Simulation summary

DFT (r2SCAN) gives tetragonal InPd5Se (P4/mmm) a mean atomic volume of 16.5 Å³/atom.
DFT (r2SCAN) gives FeIr (I41/amd) a mean atomic volume of 13.2 Å³/atom.